Co3 Mn2 S2 (R-3m), -4.5% biaxial strain in the (0001) plane, other dimensions held
functional: DFT-PBEsol
average DOS within approximately ±0.2 eV of the Fermi level: 0.698 states/eV per atom
spin polarization near the Fermi level: 64.40 %
highest spin magnetic moment among all atomic sites: 3.216 μ_B
E_strain: 54.72 meV per atom
average of the two in-plane principal stresses (tension taken as positive): -18.02 GPa

Lu1 Nb1 Se4 (P-6m2), +0.5% biaxial strain in the (0001) plane
functional: r²SCAN+D3(BJ)
average DOS within approximately ±0.2 eV of the Fermi level: 1.081 states/eV per atom

RuCoPtSi6 (Imm2)
functional: DFT-PBEsol
average DOS within approximately ±0.2 eV of the Fermi level: 0.371 states/eV per atom

Au2 O4 Pb1 Sn1 (P-3m1), at 5 GPa
functional: DFT-PBE
average DOS within approximately ±0.2 eV of the Fermi level: 0.345 states/eV per atom

Al2 Hg1 Li1 Pd4 (R-3m)
functional: r²SCAN+rVV10
average DOS within approximately ±0.2 eV of the Fermi level: 0.347 states/eV per atom

Pt1 Te4 Ti1 (P2/m), at 6 GPa
functional: PBE+D3(BJ)
average DOS within approximately ±0.2 eV of the Fermi level: 0.594 states/eV per atom
highest spin magnetic moment among all atomic sites: 0.065 μ_B
spin polarization near the Fermi level: 9.15 %

Co2 Nb1 Ru2 Ta1 (Imm2), -1.5% uniaxial strain along [010]
functional: AM05
average DOS within approximately ±0.2 eV of the Fermi level: 1.363 states/eV per atom

ZrTe (Fm-3m)
functional: revTPSS
average DOS within approximately ±0.2 eV of the Fermi level: 0.961 states/eV per atom
ΔE (vs. Pnma phase): 406.9 meV per atom